compound & space group & case & theory & result \\
\hline
HgGaBSe4 & Pc & gap: G0W0, wavelength: 589, thickness: 500 & an independent-particle absorption spectrum (r2SCAN+rVV10, shifted to G0W0's gap) & calculated optical absorption edge minus bandgap 0.05 eV; index of refraction at 589 nm 3.04; birefringence Δn at 589 nm 0.261 \\
monoclinic AlHS$_{2}$ & Cc, #9 & gap: HSE06, wavelength: 589, thickness: 500 & an independent-particle absorption spectrum (r2SCAN, shifted to HSE06's gap) & calculated optical absorption edge minus bandgap 0.11 eV; difference in optical absorption threshold between polarizations 0.43 eV; abs. coeff. (589 nm) 0.00 per μm; photovoltaic efficiency limit for an absorber thickness of 500 nm 0.0 %; index of refraction at 589 nm 2.08; birefringence Δn at 589 nm 0.129 \\
hexagonal AsLiZn & P6$_{3}$mc, #186 & gap: HSE06, wavelength: 1550, thickness: 500 & an independent-particle absorption spectrum (r2SCAN, shifted to HSE06's gap) & calculated optical absorption edge minus bandgap 0.07 eV; index of refraction at 1550 nm 3.38; birefringence Δn at 1550 nm 0.145 \\
monoclinic Cl$_{4}$FInZr & C2/m, #12 & gap: G0W0, wavelength: 230, thickness: 500 & an independent-particle absorption spectrum (r2SCAN, shifted to G0W0's gap) & calculated optical absorption edge minus bandgap 0.46 eV; index of refraction at 230 nm 2.52; birefringence Δn at 230 nm 1.238 \\
orthorhombic O$_{3}$Rb$_{2}$Ti & Cmcm, #63 & gap: HSE06, wavelength: 589, thickness: 500 & an independent-particle absorption spectrum (r2SCAN, shifted to HSE06's gap) & calculated optical absorption edge minus bandgap 0.03 eV; index of refraction at 589 nm 1.83; birefringence Δn at 589 nm 0.064 \\
monoclinic AsCsO$_{2}$ & Cc, #9 & gap: HSE06, wavelength: 589, thickness: 500 & an independent-particle absorption spectrum (r2SCAN+rVV10, shifted to HSE06's gap) & calculated optical absorption edge minus bandgap 0.09 eV; difference in optical absorption threshold between polarizations 0.31 eV; abs. coeff. (589 nm) 0.00 per μm; photovoltaic efficiency limit for an absorber thickness of 500 nm 0.0 %; index of refraction at 589 nm 1.85; birefringence Δn at 589 nm 0.074 \\
monoclinic BBeF$_{5}$ & Cc, #9 & gap: HSE06, wavelength: 150, thickness: 500 & an independent-particle absorption spectrum (r2SCAN+rVV10, shifted to HSE06's gap) & calculated optical absorption edge minus bandgap 0.53 eV; index of refraction at 150 nm 1.39; birefringence Δn at 150 nm 0.004 \\
cubic B$_{3}$N$_{6}$NaSr$_{4}$ & Im-3m, #229 & gap: HSE06, wavelength: 589, thickness: 500 & an independent-particle absorption spectrum (r2SCAN, shifted to HSE06's gap) & calculated optical absorption edge minus bandgap 1.38 eV; difference in optical absorption threshold between polarizations 0.00 eV; abs. coeff. (589 nm) 0.00 per μm; photovoltaic efficiency limit for an absorber thickness of 500 nm 0.0 %; index of refraction at 589 nm 2.01; birefringence Δn at 589 nm 0.000 \\
monoclinic Br$_{2}$NbO & C2, #5 & gap: HSE06, wavelength: 589, thickness: 500 & an independent-particle absorption spectrum (r2SCAN, shifted to HSE06's gap) & calculated optical absorption edge minus bandgap 0.33 eV; abs. coeff. (589 nm) 1.30 per μm; photovoltaic efficiency limit for an absorber thickness of 500 nm 12.4 % \\
defect chalcopyrite Ga$_{2}$Se$_{4}$Zn & I-4, #82 & gap: HSE06, wavelength: 2000, thickness: 500 & an independent-particle absorption spectrum (r2SCAN+rVV10, shifted to HSE06's gap) & calculated optical absorption edge minus bandgap 0.04 eV; difference in optical absorption threshold between polarizations 0.06 eV; abs. coeff. (2000 nm) 0.00 per μm; photovoltaic efficiency limit for an absorber thickness of 500 nm 10.2 % \\
rhombohedral Br$_{6}$HfInLi & R3, #146 & gap: HSE06, wavelength: 589, thickness: 500 & an independent-particle absorption spectrum (r2SCAN, shifted to HSE06's gap) & calculated optical absorption edge minus bandgap 0.14 eV; difference in optical absorption threshold between polarizations 0.00 eV; abs. coeff. (589 nm) 0.00 per μm; photovoltaic efficiency limit for an absorber thickness of 500 nm 1.2 %; index of refraction at 589 nm 2.10; birefringence Δn at 589 nm 0.128 \\
trigonal CsPSn & P3m1, #156 & gap: HSE06, wavelength: 589, thickness: 500 & an independent-particle absorption spectrum (r2SCAN, shifted to HSE06's gap) & calculated optical absorption edge minus bandgap 0.25 eV; difference in optical absorption threshold between polarizations 0.61 eV; abs. coeff. (589 nm) 9.22 per μm; photovoltaic efficiency limit for an absorber thickness of 500 nm 23.3 %; index of refraction at 589 nm 3.48; birefringence Δn at 589 nm 0.685 \\